Si, defect pair of a F interstitial and an O interstitial, charge 0, spin 1/2, about Cs symmetry, nucleus: Si with 3 Si at 2.31 to 2.33 Å and 1 F at 2.40 Å, with the most spin by HSE (remark: this charge is never the stable one) → site spin magnetisation (Voronoi-cell integration) 0.383 electrons, atomic s spin population ρ$_{s}$ (PAW sphere) 0.017 electrons, l = 1 component of the spin population in the atom's PAW sphere 0.134 electrons, N$_{d}$↑ − N$_{d}$↓ in the atom's PAW sphere 0.003 electrons
extra Mo atom in amorphous SiO$_{2}$ with one OH group per six Si, Fermi energy at midgap by DD-PBE0 on r2SCAN geometries (remark: not checked against measurements; the glass is a bond-switching model; no lower charge was tried) → stable charge state q 1 e
α-Al$_{2}$O$_{3}$, defect pair of F on the O site and a H interstitial, charge +1, spin 1/2, about C1 symmetry, nucleus: F with 4 Al at 1.93 to 2.20 Å and 1 H at 2.01 Å, part of the defect, 2.01 Å from the atom with the most spin by DD-PBE0 on HSE06 geometries (remark: this charge is never the stable one) → ¹⁹F isotropic hfc constant 314 MHz, anisotropic ¹⁹F hyperfine constant b (A∥ = a + 2b) 60.2 MHz, site spin magnetisation (Voronoi-cell integration) 0.031 electrons
the gas-phase dissociative electron attachment e⁻ + SiH3 → SiH2 + H⁻ by ωB97M-V//ωB97X-D3(BJ) (remark: not checked against measurements) → thermochemical threshold at 0 K 2.05 eV